DFT results

Ag$_{2}$ZrSe$_{3}$ [Cmc2$_{1}$] by MACE-MPA-0 (machine-learned potential) (remark: without LO-TO splitting) → ω$_{max}$(Γ) 254 1/cm